Calculated properties

PbCd3Se2S2 (space group C2), +4.5% shear strain between [001] and [010]; B3LYP; theoretical bandgap 2.55 eV
SrAu$_2$SiS$_3$Se (space group No. 1); HSE06; theoretical bandgap 2.18 eV
BeMgZn$_2$S$_4$ (space group No. 111); PBEsol+D3; theoretical bandgap 2.79 eV
Cd$_2$HgZnSe$_3$S (space group No. 25); HSE06; theoretical bandgap 1.13 eV
AlTeSe (space group P1), on the lattice of ScTeSe; HSE06; theoretical bandgap 0.91 eV
Ga$_2$Al$_2$N$_3$As (space group No. 35); HSE06; theoretical bandgap 0.30 eV
zinc-blende ZnSe (space group No. 216); LDA+U; theoretical bandgap 1.65 eV; vs expt.: band gap = 2.7 eV (zincblende, 298 K)
ZrHfNb2N4 (space group P3m1); OFR2; theoretical bandgap 0.00 eV
Nb5Ir (space group P2/m); HSE06; theoretical bandgap 0.00 eV
In$_3$AlP$_2$Sb$_2$ (space group No. 25); AM05 (remark: doubtful: the gap is so narrow that the bands may be crossed or inverted); theoretical bandgap 0.03 eV
CsScSe2 (space group R-3m); HSE03; theoretical bandgap 2.03 eV
ZnGaSn (space group No. 69); HSE06 (remark: doubtful: it relaxed to a cell whose proportions differ from the given one's by over 8%); theoretical bandgap 0.00 eV
BaHBrCl (space group No. 6); HSE06; theoretical bandgap 6.30 eV
CaCu$_4$As$_2$ (space group No. 166), shear strain of +4.5% between the [0001] and [1$\bar{1}$00] directions; BEEF-vdW; theoretical bandgap 0.00 eV
Na$_4$Ag$_2$PSb (space group No. 38); MS1; theoretical bandgap 0.81 eV
hafnium disulphide (space group No. 166); PBE0 (remark: doubtful: the step to a band edge, which was taken from another method's bands, may not hold here); theoretical bandgap 2.69 eV; vs expt.: HfS2 (P-3m1): band gap = 1.96 eV
MgCdSnSe$_3$ (space group No. 8); HSE06; theoretical bandgap 0.63 eV
Sc$_3$In$_2$YN$_6$ (space group No. 164); HISS; theoretical bandgap 2.35 eV
GaAl$_2$As$_2$P (space group No. 119); HSE06; theoretical bandgap 2.08 eV
Ge$_3$Si$_2$ (space group No. 141); PBEsol; theoretical bandgap 0.31 eV; vs expt.: Si0.4Ge0.6 (alloy, amorphous): optical gap = 1.41 eV (film, hydrogenated alloy)
SO2 (space group P212121), at 8 GPa; HSE06+D3(BJ); theoretical bandgap 3.41 eV
LiMg$_3$Ge$_8$ (space group No. 166); vdW-DF2; theoretical bandgap 0.00 eV
Cu$_2$MgSiS$_4$ (space group No. 121); RS-DDH; theoretical bandgap 2.98 eV; vs expt.: Cu2MgSiS4 (orthorhombic, Pmn21): band gap = 3.2 eV
Ni$_2$CuSn (space group No. 194); HSE06; theoretical bandgap 0.00 eV